Computed values

Crystal & Symmetry & Case & Functional & Remark & Result \\
\hline
Ru(EtCp)2 adsorbed on bare monoclinic WO3(001) & - & intact molecule, surface coverage 0.92 nm^-2 & r2SCAN+rVV10 & the gap nearly closes, so it's sensitive to the cell and method & E$_c$^nl contribution to E$_{ads}$ -0.71 eV \\
F substitutional at the S site of freestanding single-layer 1T-ZrS$_2$ & - & - & HSE06 hybrid DFT & depends on the cell's size; a lower bound, as the guest's own compounds aren't counted; not checked against measurements & neutral dopant formation energy in Zr-rich conditions with F$_2$(g) as the F reference -4.60 eV; neutral dopant formation energy in S-rich conditions with F$_2$(g) as the F reference -1.96 eV \\
a single Ta adatom on TiN(111), with a full layer of NH in the places of the next N & - & - & RPBE & the same calculation in r2SCAN+rVV10 missed its lab check on metal adatoms; the adatom is metastable, as it's lower once it enters or rearranges the surface; it has partly or wholly broken a bond of the surface; an idealized termination & energy change on adsorbing an isolated atom on the surface (negative if bound) -6.937 eV \\
hydroxylated MgO(111), with 13.1 bridging OH per nm², after adsorbing 4.4 HF per nm² & - & 0.92 nm² cell & r2SCAN+rVV10 & a rebuilt layer, which a real surface needn't reach; from a provisional projection & mean F-Mg ICOHP for added fluorine bonded to 3 Mg -1.22 eV; mean fluorine–magnesium bond order (ICOBI) for added fluorine bound to 3 Mg 0.10 \\
an isolated pair of neutral La atoms & - & lowest electronic state found, relative to the separate atoms & scalar-relativistic r2SCAN & not checked against measurements & interatomic potential energy U(r) at r = 0.8 Å 777.8 eV; interatomic potential energy U(r) at r = 0.9 Å 493.6 eV; interatomic potential energy U(r) at r = 1 Å 326.2 eV; interatomic potential energy U(r) at r = 1.1 Å 223.4 eV \\
anatase TiO2 & I41/amd & Fe on Ti's site, charge +2, spin 2, about Cs symmetry, nucleus: O with 1 Fe at 1.83 Å and 2 Ti at 2.04 to 2.06 Å, 1.83 Å from the atom with the most spin, mean of 2 alike & HSE06 hybrid DFT & a lower, rearranged state exists & p-projected spin magnetization within the atom's PAW sphere 0.109 electrons \\
sapphire (aluminum oxide) & - & C$_{Al}$-V$_{O}$ pair, charge 0, spin 1/2, about C1 symmetry, nucleus: Al with 6 O at 1.82 to 2.01 Å, 2.9 Å from the atom with the most spin & DD-PBE0 on HSE06 geometries & this charge is never the stable one & quadrupole coupling constant C$_Q$(²⁷Al) 3.14 MHz; Voronoi atomic spin population ρ 0.005 electrons \\
bulk GaAs (F-43m) in which 3.7% of the arsenic sites are occupied by oxygen (impurity density 8.1×10²⁰ cm⁻³) & - & neutral dopants arranged periodically, fixed undoped r2SCAN cell, without spin-orbit interaction & HSE06 on r2SCAN geometries & not checked against measurements; its carriers are neither clearly free nor bound & computed average position of the impurity-derived gap band with respect to the valence band top 1.00 eV; computed offset from the valence band maximum to the bottom of the in-gap dopant band 0.00 eV; computed energy above the VBM of the top of the impurity band in the bandgap 1.45 eV; fractional occupation of the impurity band in the band gap 50 %; in-gap IB weight on O 7 %; proportion of the impurity-induced gap states on the oxygen atom's nearest neighbours 35 % \\
*SiF$_3$I → *SiF$_2$I + *F on NiSi$_2$(111) (Si-terminated) & - & - & rev-vdW-DF2 & this method missed its lab check; the path may rise further; only an estimate, as no saddle converged & reaction barrier measured from the adsorbed reactant 0.46 eV; transition-state energy relative to the gas-phase reactant 0.13 eV \\
a-Zr$_2$Al$_2$O$_7$ & - & one He atom, diffusion-path bottleneck for a single cell, surrounding ring of 2 Al, 2 Zr and 4 O, nearest atom of the undisturbed glass 1.61 Å from the centre, closest gas–glass pair He–O at 2.04 Å, evaluated at the transition state & r2SCAN+rVV10 & a learned potential made the glass; bonds of the glass change & net charge on the He atom by Bader partitioning -0.06 e; displacement of the most displaced atom of the amorphous host 0.86 Å; strain energy of the glass network 0.60 eV; deformation energy E$_{def}$ remaining after guest removal 0.16 eV \\
WC & P-6m2 & randomly placed Si atoms on W sites, 2.9 per 100 lattice sites, or 6% of the W sites & LDA on PBEsol geometries & - & electronic density of states at the Fermi energy, N(E$_F$) 0.24 states/(eV atom) \\
CH$_2$ adsorbed on Si-terminated PtSi(011) (axes b < a < c) & - & - & optB88-vdW//rev-vdW-DF2 & the same calculation in rev-vdW-DF2 missed its lab check & formation energy w.r.t. CH$_4$(g) + H$_2$(g) 0.95 eV \\